Simulation summary

Crystal & Space group & System & Method & Remark & Result \\
\hline
Co2FeSi & No. 225 & point defect Zn(Si), 1 in 8 & r²SCAN+rVV10 & - & density of states within about 0.4 eV of the Fermi energy 0.202 states/eV per atom; spin polarization near the Fermi level 48.47 %; total spin moment m_s of the cell 45.99 μ_B; largest local spin magnetic moment μ_spin 3.084 μ_B \\
Ca4Au5Si3 & No. 8 & point defect V(Au)⁰ (site 3 of 5), 36-atom cell & r²SCAN & doubtful: the average over energy may be far from the value at the Fermi level itself, and can even change the other way & density of states within about 0.4 eV of the Fermi energy 0.308 states/eV per atom \\